[MACE-MPA-0 (machine-learned potential)] Zn2SeTe in P3m1, #156: formation energy = -0.58 eV per atom
[DFT-r2SCAN] Mg2AgZn (110) in Fm-3m, #225, 7.0 Å thick film: calculated band gap = 0.00 eV
[DFT-PBEsol] θ-TaN in P-6m2, (11-20) surface, 10.2 Å film: density of states within about 0.2 eV of the Fermi level = 0.421 states/eV per atom
[optB88-vdW] MgZnF4 (100) in Cmmm, #65, 12.9 Å thick film: electron affinity = 4.81 eV
[DFT-PBE] Cd2SSe in R-3m, (11-20) surface, 8.0 Å film: electron affinity = 4.92 eV
[DFT-PBEsol] Y2Al3As2, (001) film, slab thickness of about 14 Å, surface indexed in the ordered cell: calculated band gap = 0.00 eV
[DFT-PBEsol] 4H-silver (10-10) in P63/mmc, #194, 7.4 Å thick film: work function = 4.48 eV [experiment: Ag (Fm-3m): work function = 4.74 eV]
[DFT-PBE] alpha-hafnium: lattice constant a = 3.202 Å, lattice constant c = 5.055 Å, density = 13.21 g/cm³, mean distance to the nearest neighbour = 3.132 Å, shortest distance between two atoms = 3.132 Å [experiment: a = 3.2, c = 5.07 Å (hcp, 298 K), density = 13.31 g/cm³ (hexagonal, 298 K)]
[DFT-PBE] FeCo2Pt in Pmmm, #47: net magnetic moment = 1.57 μB per atom
[DFT-PBEsol] CsRbPb2Sn2O7 in P3: hole mass (harmonic mean over directions) = 3.686 m_e, energy of mixing from Cs2Pb2Sn2O7 and Rb2Pb2Sn2O7 in the P-3 structure = 1.325 meV/atom
[DFT-r2SCAN] HfWO5 in C2, #5, neutral V_O defect (next to 2 W), 28-atom simulation cell: net spin moment of the cell = 2 μB, largest spin moment on one atom = 0.682 μB
[HSE06@PBE] ordered K0.5Na0.5MgF3 in P4/mmm, tetragonal, Rb atom occupying a K lattice site, 1 in 4: calculated widest gap near the Fermi level = 8.806 eV, calculated gap between filled and empty levels = 8.806 eV
[DFT-PBEsol] RhCuAl4 in I422, #97, neutral Al_Cu defect, 24-site supercell, all Δμ = 0 relative to the elemental phases (remark: doubtful: it includes the strain energy of another functional's geometry): formation energy = 0.48 eV
[DFT-PBE] HfZr in P-6m2: lattice constant a = 3.219 Å, lattice constant c = 5.120 Å
[PET-MAD-S 1.6 (machine-learned potential)] HfZrC2 in Pmmn, #59, neutral V_Zr defect, 32-site supercell, all Δμ = 0 relative to the elemental phases: formation energy = 9.00 eV
[DFT-PBE] Hf3ZrN4 in Pm-3m, #221: density of states within about 0.4 eV of the Fermi level = 0.293 states/eV per atom
[DFT-PBE] magnesium oxide, (0001) film, thickness of about 11 Å, with substitution of the outermost Mg by Zn: mean distance to the nearest neighbour = 2.034 Å, height between the outermost atoms = 8.591 Å, distance from a replaced site to the nearest atom of the rest of the film = 2.034 Å
[DFT-PBEsol] hafnium oxide, (001) film, roughly 8 angstroms thick: ionization potential = 5.22 eV
[MACE-MPA-0 (machine-learned potential)] CoNiAl in P3m1, #156: elastic constant C44 = 69.24 GPa, Poisson's ratio (Hill average) = 0.309, longitudinal speed of sound in a polycrystal = 6.088 km/s, transverse speed of sound in a polycrystal = 3.203 km/s, elastic Debye temperature = 466.8 K
[DFT-PBE] W6Mo (11-20) in R-3, #148, 6.0 Å thick film: surface energy = 3.62 J/m²
[DFT-PBE] Sn3S2Se4 in R3, #146, sheet, 1L nanosheet: hole mass (harmonic mean over directions) = 0.756 m_e
[AM05] ThTc2Si2 in I4/mmm, Sn substituting for Si, under +1.6% of biaxial strain in the (001) plane (on the ordered crystal's own axes), 1 in 10 (remark: doubtful: it includes the strain energy of another functional's geometry): substitution energy = 1.73 eV
[DFT-PBE] Pb3SeTe2 (11-20) in P-3m1, #164, 4.6 Å thick film: ionization potential = 4.77 eV
[PET-OMat-S (machine-learned potential)] CsRbMnHgF6 in F-43m, #216 (remark: doubtful: the cell is unstable against strain in DFT): shear modulus (Hill average) = 19.89 GPa, Young's modulus (Hill average) = 53.19 GPa, Poisson's ratio (Hill average) = 0.337, longitudinal speed of sound in a polycrystal = 3.881 km/s, transverse speed of sound in a polycrystal = 1.924 km/s, elastic Debye temperature = 244.5 K